DFT results

* the reaction Al(CH3)3* → Al(CH3)2* + CH3* on Al-terminated RuAl(100) precovered with 22.3 Ru per nm², 1.07 nm² cell: harmonic transition-state theory on RPBE//rev-vdW-DF2 (remark: the program warned about an electronic state; an adsorbed state may be short-lived; it may split as it lands; the layer is metastable; no saddle was found on the path; may be too fast, as any rise to the separated fragments isn't counted) log10 of the forward rate constant in s⁻¹ (200 °C) 13.0, log10 of the forward rate constant in s⁻¹ (300 °C) 13.1, log10 of the forward rate constant in s⁻¹ (400 °C) 13.1
* OCH(O)NCHO* → NCHO* + HCOO* on Cu(111): harmonic transition-state theory on r²SCAN+rVV10//rev-vdW-DF2 (remark: the same calculation in rev-vdW-DF2 missed its lab check on barriers) log10 of the forward rate constant in s⁻¹ (200 °C) 8.2, log10 of the forward rate constant in s⁻¹ (300 °C) 9.1, log10 of the forward rate constant in s⁻¹ (400 °C) 9.8, log10 of the backward rate constant in s⁻¹ (300 °C, per site at unit coverages) 3.1